Simulation summary

| crystal | symmetry | system | theory | remark | result |
|---|---|---|---|---|---|
| NbAlSc₂O₇ | No. 12 | C2/m configuration, 0% heteroatomic pairs | HSE06 hybrid DFT | - | theoretical band gap 3.08 eV |
| WSSe | No. 187 | (0001) biaxial strain, ε = -1% | rev-vdW-DF2 | doubtful | hole mass (harmonic mean over directions) 0.824 m_e |
| NbWMoSe6 | Cm | -2% biaxial strain in the (010) plane | GFN1-xTB (tight binding) | - | density of states within about 0.2 eV of the Fermi level 0.787 states/eV per atom |
| BiAgS₂ | No. 166 | - | PBEsol+D3(BJ) | - | theoretical smallest direct gap 1.068 eV |
| C₁₃H₁₂N₂O₂ | No. 2 | (001) biaxial strain, ε = +0.8% | rVV10 | doubtful | hole mass (harmonic mean over directions) 4.282 m_e |
| Zr₆C₂N | No. 162 | - | SevenNet-0 (machine-learned potential) | doubtful: the cell is unstable against strain in DFT | elastic constant C44 37.25 GPa; Poisson's ratio (Hill average) 0.342 |
| LaPS | No. 62 | - | HSE06 hybrid DFT | - | theoretical smallest direct gap 1.325 eV |
| NbLi₃S₂Se₂ | No. 35 | (100) biaxial strain, ε = +1.6% | SOGGA | - | theoretical smallest direct gap 2.758 eV |